DFT results

1. tetragonal Ca$_4$SnS$_5$ (No. 79), for T = 300 K: r²SCAN a-axis lattice thermal conductivity of a single 100 nm grain 2.9 W m⁻¹ K⁻¹, phonon thermal conductivity in the b direction inside one 100 nm grain 2.9 W m⁻¹ K⁻¹, c-axis κ$_{ph}$ within one 100 nm crystallite 4.0 W m⁻¹ K⁻¹
2. SiP2O7 (P21/c), at 600 K: r²SCAN a-axis lattice thermal conductivity of a single 100 nm grain 8.9 W m⁻¹ K⁻¹, phonon thermal conductivity in the b direction inside one 100 nm grain 6.1 W m⁻¹ K⁻¹, c-axis κ$_{ph}$ within one 100 nm crystallite 7.4 W m⁻¹ K⁻¹